Computed values

| Formula | Symmetry | System | Method | Work function [eV] |
|---|---|---|---|---|
| (100)-oriented ScCo2BSi surface | I4mm, tetragonal | d_slab = 7.2 Å | rev-vdW-DF2 | 4.54 |
| Nb2C | - | (010)-oriented film, ca. 8 Å thick, outermost niobium exchanged for zirconium | DFT-r2SCAN | 2.94 |
| BaRuIrGe2 | I-4m2 | (100) surface, 4.3 Å film | DFT-PBEsol | 3.71 |
| Sc5NiAg4 | P4/mmm | (110) surface, 4.6 Å film | DFT-PBEsol | 3.44 |